DFT results

CsO8P2V (space group C2/m, #12) | r²SCAN | CBM effective mass 1.80 m₀
CaNb4O8 (space group Cm, #8) | r²SCAN | Fermi-level DOS projected onto Ca 3d orbitals (per eV per Ca atom) 0.049 | Fermi-level DOS projected onto Nb 4d orbitals (per eV per Nb atom) 0.56 | Fermi-level DOS projected onto O 2p orbitals (per eV per O atom) 0.054
NiPtV (space group Pmmm, #47) | r²SCAN | (ρλ)_max (worst transport axis) 34.8 ×10⁻¹⁶ Ω m² | degree of spin polarization of the current 2 %
wurtzite-stannite CdCu2Se4Si | r²SCAN | CBM effective mass 0.13 m₀
PtRhSbO6 (space group P-31c) | r²SCAN | elastic tensor component C11 392 GPa | elastic tensor component C12 169 GPa | elastic tensor component C13 155 GPa | elastic tensor component C33 229 GPa | elastic tensor component C44 127 GPa | elastic tensor component C15 -8.4 GPa
Br4Cl2Rb2U (space group C2/m, #12) | r2SCAN+U shifted to the HSE06 gap | energy at which direct absorption first reaches 1 per micrometre 3.10 eV | theoretical absorption onset relative to the band gap 0.11 eV | energy at which direct absorption first reaches 10 per micrometre 4.33 eV | absorption coefficient at 589 nm from direct transitions 0.00 per μm | ideal solar conversion efficiency of a 0.5 micron thick PV cell without phonon-assisted absorption 1.0 %
Ga11Hf4Zn (space group P4mm, #99) | r²SCAN | V/N 16.6 Å^3/atom
Cu2Hf3Ru (space group P4/mmm, #123), 99Ru Mössbauer spectroscopy | r²SCAN | δIS (Ru, rel. to Ru metal) -0.01 mm/s | nuclear quadrupole coupling constant of ruthenium -0.06 mm/s | principal EFG component Vzz at the Ru site -0.74 ×10²¹ V/m² | quadrupole asymmetry parameter for ruthenium 0.00